formula, case, functional, remark, result
(10-12)[1-210] symmetric tilt GB in hcp Os, -, PBEsol + Landauer transport, the same calculation in r2SCAN missed its lab check, resistance-area product 0.768 fΩ m²; R̄ 52.9 %; G/A (Landauer) 0.6889 ×10¹⁵ S/m²
MnP-type NiSi(010) / C11b WSi2(110) junction, "stacking from bottom to top, 5:8 coincidence cell, strain ≤ 2.2%, close-packed rows rotated by 2° from one crystal to the next", PBEsol + Landauer transport, "the same calculation in r2SCAN missed its lab check on sharp joins of pure metals; an idealized interface; sensitive to the cell, as the crystal has few channels", resistance-area product 10.0 fΩ m²; average interface reflection coefficient for electrons coming from the NiSi below 88.1 %; averaged electron reflection probability from the overlying WSi2 side 47.9 %; G/A (Landauer) 0.06788 ×10¹⁵ S/m²
the hcp Ru(0001) / 7.2 C atoms per nm² / CsCl-type RuAl(110) junction, "listed from the bottom up, matched at 15:8 surface cells, strained by up to 2%, close-packed rows parallel", r2SCAN + Landauer transport, this method missed its lab check on sharp joins of pure metals; an idealized interface; it has moments that may be an artifact, resistance-area product 1.72 fΩ m²; mean reflection coefficient for electrons arriving from the bottom Ru layer 74.9 %; averaged electron reflection probability from the overlying RuAl side 69.1 %; G/A (Landauer) 0.4176 ×10¹⁵ S/m²
(41-51) twin boundary of HCP Ru, -, LAK + Landauer transport, the same calculation in r2SCAN missed its lab check, resistance-area product 0.771 fΩ m²; R̄ 53.1 %; G/A (Landauer) 0.6883 ×10¹⁵ S/m²
Σ19 (116)[1-10] symmetric tilt grain boundary in CsCl-type IrAl, -, PBEsol + Landauer transport, the same calculation in r2SCAN missed its lab check on pure metals' clean boundaries, resistance-area product 4.54 fΩ m²; R̄ 60.5 %; G/A (Landauer) 0.1332 ×10¹⁵ S/m²
the bcc Mo(110) / CsCl-type OsSi(110) junction, "listed from the bottom up, matched at 11:6 surface cells, strained by up to 1.4%, each crystal's close-packed rows turned from the last one's by 9°", PBEsol + Landauer transport, the same calculation in r2SCAN missed its lab check on sharp joins of pure metals; an idealized interface, resistance-area product 3.13 fΩ m²; mean reflection coefficient for electrons arriving from the bottom Mo layer 82.4 %; averaged electron reflection probability from the overlying OsSi side 51.7 %; G/A (Landauer) 0.2144 ×10¹⁵ S/m²
fcc Ir(111) / 1 atomic plane of bcc Ta(110) / fcc Ir(111) junction, "bottom-up layer order, 6:5:6 surface meshes in the common cell, largest strain 0.9%, in-plane misorientation of close-packed rows 19° between layers 1 and 2 and 19° between layers 2 and 3, crystal axes of the two leads aligned", PBEsol + Landauer transport, the same calculation in r2SCAN missed its lab check on sharp joins of pure metals; an idealized interface, resistance-area product 0.947 fΩ m²; R̄ 64.5 %; G/A (Landauer) 0.6809 ×10¹⁵ S/m²
(314) twin boundary of C11b-structured WSi2, -, PBEsol+SOC + Landauer transport, "the same calculation in r2SCAN missed its lab check on pure metals' clean boundaries; may not be converged; sensitive to the cell, as the crystal has few channels", resistance-area product 9.04 fΩ m²; R̄ 58.2 %; G/A (Landauer) 0.06439 ×10¹⁵ S/m²
fcc Cu(111) / ≈10 Å melt-quenched a-W2N / fcc Cu(111), "minimum-energy sample among 3 small ones, layers listed bottom up, close-packed directions aligned, leads in twin orientation", r2SCAN + Landauer transport, this method missed its lab check on sharp joins of pure metals; a learned potential made the glass, resistance-area product 2.57 fΩ m²; R̄ 74.1 %; G/A (Landauer) 0.2883 ×10¹⁵ S/m²
Σ11 (554)/(-1-18)[1-10] asymmetric tilt grain boundary in bcc Nb, -, PBEsol + Landauer transport, the same calculation in r2SCAN missed its lab check, resistance-area product 0.657 fΩ m²; ⟨R⟩ for electrons impinging from the (554) grain 55.3 %; ⟨R⟩ for electrons impinging from the (-1-18) grain 56.4 %; G/A (Landauer) 0.8497 ×10¹⁵ S/m²
fcc Cu(001) / Al-terminated θ-CuAl2(001) junction, "stacking from bottom to top, 29:5 coincidence cell, strain ≤ 0.7%, close-packed rows rotated by 3° from one crystal to the next", r2SCAN + Landauer transport, this method missed its lab check on sharp joins of pure metals; an idealized interface, resistance-area product 0.969 fΩ m²; mean reflection coefficient for electrons arriving from the bottom Cu layer 52.1 %; averaged electron reflection probability from the overlying CuAl2 side 50.9 %; G/A (Landauer) 0.5321 ×10¹⁵ S/m²
fcc Cu(111) / D022 Al3Ta(112) junction, "stacking from bottom to top, 15:3 coincidence cell, strain ≤ 2.4%, close-packed rows rotated by 11° from one crystal to the next", LAK + Landauer transport, "the same calculation in r2SCAN missed its lab check on sharp joins of pure metals; an idealized interface; sensitive to the cell, as the crystal has few channels", resistance-area product 6.04 fΩ m²; mean reflection coefficient for electrons arriving from the bottom Cu layer 91.0 %; averaged electron reflection probability from the overlying Al3Ta side 29.9 %; G/A (Landauer) 0.1001 ×10¹⁵ S/m²
all-bcc W(110)/Ta(110)/W(110) junction with 7 atomic layers of Ta, "listed bottom to top, strain ≤ 2.7%, close-packed rows parallel", PBEsol+SOC + Landauer transport, the same calculation in r2SCAN missed its lab check on sharp joins of pure metals; an idealized interface, resistance-area product 1.43 fΩ m²; R̄ 50.2 %; G/A (Landauer) 0.3515 ×10¹⁵ S/m²
bcc W(001)/C (8.3 atoms/nm²)/bcc W(001) interface, "stacking from bottom to top, close-packed rows parallel", r2SCAN + Landauer transport, this method missed its lab check on sharp joins of pure metals; an idealized interface; it has moments that may be an artifact, resistance-area product 1.41 fΩ m²; R̄ 55.5 %; G/A (Landauer) 0.3938 ×10¹⁵ S/m²
hcp Ru(0001) / 7.3 N atoms per nm² / CsCl-type NiAl(110) junction, "bottom → top, 13:7 surface cells, ε_max = 1.1%, close-packed rows ∥", r2SCAN + Landauer transport, this method missed its lab check on sharp joins of pure metals; an idealized interface; a lower structure may exist, resistance-area product 1.54 fΩ m²; mean reflection coefficient for electrons arriving from the bottom Ru layer 74.5 %; averaged electron reflection probability from the overlying NiAl side 58.1 %; G/A (Landauer) 0.4305 ×10¹⁵ S/m²
Σ13 (510)[001] symmetric tilt grain boundary in θ-CuAl2, -, LAK + Landauer transport, the same calculation in r2SCAN missed its lab check on pure metals' clean boundaries; may include another fault beside the boundary; a lower structure may exist, resistance-area product 0.771 fΩ m²; R̄ 41.4 %; G/A (Landauer) 0.5375 ×10¹⁵ S/m²
sigma-17 [001] symmetric tilt boundary on (530) in face-centred cubic Au, -, PBEsol + Landauer transport, the same calculation in r2SCAN missed its lab check, resistance-area product 0.177 fΩ m²; R̄ 13.7 %; G/A (Landauer) 0.7727 ×10¹⁵ S/m²
Σ19 (116)[1-10] symmetric tilt grain boundary in CsCl-type RuAl, -, PBEsol + Landauer transport, the same calculation in r2SCAN missed its lab check on pure metals' clean boundaries; its magnetic state is unsure, resistance-area product 0.585 fΩ m²; R̄ 43.1 %; G/A (Landauer) 0.7378 ×10¹⁵ S/m²
C54 TiSi2(001) / about 10 Å of melt-quenched TaN / C54 TiSi2(001) junction, "mean of 3 small samples, listed from the bottom up, close-packed rows parallel, with a the shortest axis and c the longest", r2SCAN + Landauer transport, this method missed its lab check on sharp joins of pure metals; a learned potential made the glass, resistance-area product 5.78 fΩ m²
C49 ZrSi2(001) / 4 atomic planes of hcp Ru(0001) / C49 ZrSi2(001) junction, "bottom layer first, near-coincidence cell with 4, 17 and 4 surface unit cells, strain no more than 2.5%, twist angles between neighbouring crystals' close-packed directions θ1 = 10°, θ2 = 10°", LAK + Landauer transport, the same calculation in r2SCAN missed its lab check on sharp joins of pure metals; an idealized interface; may not be converged, resistance-area product 5.48 fΩ m²; R̄ 66.8 %; G/A (Landauer) 0.1219 ×10¹⁵ S/m²
the asymmetric 27.8° grain boundary (2 -8 7)/(-10 4 1) (Σ13) in bcc Mo, -, PBEsol + Landauer transport, the same calculation in r2SCAN missed its lab check, resistance-area product 0.908 fΩ m²; ⟨R⟩ for electrons impinging from the (2 -8 7) grain 52.1 %; ⟨R⟩ for electrons impinging from the (-10 4 1) grain 53.5 %; G/A (Landauer) 0.5817 ×10¹⁵ S/m²
fcc Cu(111) / bcc W(110) junction, "stacking from bottom to top, 9:7 coincidence cell, strain ≤ 1.3%, close-packed rows rotated by 7° from one crystal to the next", r2SCAN + Landauer transport, this method missed its lab check; an idealized interface, "resistance-area product 3.02 fΩ m²; mean reflection coefficient for electrons arriving from the bottom Cu layer 78.1 %; electron reflection coefficient R (mean), top W side incidence 69.6 %; G/A (Landauer) 0.2441 ×10¹⁵ S/m²"
Ti-terminated rock-salt TiN(111)/fcc Ir(111) interface, "stacking from bottom to top, 13:16 coincidence cell, strain ≤ 0.4%, close-packed rows rotated by 14° from one crystal to the next", PBEsol + Landauer transport, the same calculation in r2SCAN missed its lab check on sharp joins of pure metals; an idealized interface, "resistance-area product 0.828 fΩ m²; average interface reflection coefficient for electrons coming from the TiN below 48.5 %; electron reflection coefficient R (mean), top Ir side incidence 64.3 %; G/A (Landauer) 0.6808 ×10¹⁵ S/m²"
fcc Cu(111)/N-terminated rocksalt TiN(111)/fcc Cu(111) heterostructure with a TiN thickness of 7 atomic planes, "written from the bottom layer up, lattice-matched with 13:9:13 surface cells, strains up to 1%, close-packed rows misoriented by 14° at the lower interface and 14° at the upper, upper lead a twin of the lower", LAK + Landauer transport, the same calculation in r2SCAN missed its lab check on sharp joins of pure metals; an idealized interface, resistance-area product 2.89 fΩ m²; R̄ 76.3 %; G/A (Landauer) 0.2637 ×10¹⁵ S/m²
Ir2Si-terminated MnP-type IrSi(101) / 7.3 Cl atoms per nm² / Ir2Si-terminated MnP-type IrSi(101) junction, "bottom-up stacking order, aligned close-packed rows, the two electrodes twinned with respect to each other", r2SCAN + Landauer transport, this method missed its lab check on sharp joins of pure metals; an idealized interface; may not be converged, resistance-area product 8.28 fΩ m²; R̄ 67.1 %; G/A (Landauer) 0.08104 ×10¹⁵ S/m²
sigma-17 [1-10] symmetric tilt boundary on (223) in face-centred cubic Ir, -, PBEsol + Landauer transport, the same calculation in r2SCAN missed its lab check, resistance-area product 0.519 fΩ m²; R̄ 50.5 %; G/A (Landauer) 0.9724 ×10¹⁵ S/m²
APB with fault vector 1/2[1 -1 1] lying on (3 1 0) in NiAl of the CsCl type, -, PBEsol + Landauer transport, the same calculation in r2SCAN missed its lab check on pure metals' clean boundaries, resistance-area product 0.289 fΩ m²; R̄ 22.5 %; G/A (Landauer) 0.7793 ×10¹⁵ S/m²
the Σ33 (714)[11-2] symmetric tilt grain boundary in fcc Cu, -, LAK + Landauer transport, the same calculation in r2SCAN missed its lab check, resistance-area product 0.133 fΩ m²; R̄ 13.3 %; G/A (Landauer) 1.001 ×10¹⁵ S/m²
bcc Mo(110) / 9 atomic planes of O-terminated monoclinic MoO2(010) / bcc Mo(110) junction, "bottom layer first, near-coincidence cell with 12, 3 and 12 surface unit cells, strain no more than 2.8%, twist angles between neighbouring crystals' close-packed directions θ1 = 12°, θ2 = 12°", r2SCAN + Landauer transport, this method missed its lab check on sharp joins of pure metals; an idealized interface; a layer is distorted or partly rebuilt; a lower structure may exist, resistance-area product 4.79 fΩ m²; R̄ 84.9 %; G/A (Landauer) 0.1771 ×10¹⁵ S/m²
Σ21 (4-21)[11-2] symmetric tilt grain boundary in fluorite NiSi2, -, PBEsol + Landauer transport, the same calculation in r2SCAN missed its lab check on pure metals' clean boundaries, resistance-area product 2.84 fΩ m²; R̄ 62.3 %; G/A (Landauer) 0.2195 ×10¹⁵ S/m²
(11-24) twin boundary in WC-type WC, -, LAK + Landauer transport, the same calculation in r2SCAN missed its lab check on pure metals' clean boundaries; a lower structure may exist, resistance-area product 9.66 fΩ m²; R̄ 66.3 %; G/A (Landauer) 0.06861 ×10¹⁵ S/m²
the fcc Cu(111) / Nb-terminated A15 Nb3Al(001) junction, "listed from the bottom up, matched at 15:3 surface cells, strained by up to 1.7%, each crystal's close-packed rows turned from the last one's by 16°", r2SCAN + Landauer transport, this method missed its lab check on sharp joins of pure metals; an idealized interface; may not be converged, resistance-area product 1.29 fΩ m²; mean reflection coefficient for electrons arriving from the bottom Cu layer 61.5 %; averaged electron reflection probability from the overlying Nb3Al side 49.5 %; G/A (Landauer) 0.4296 ×10¹⁵ S/m²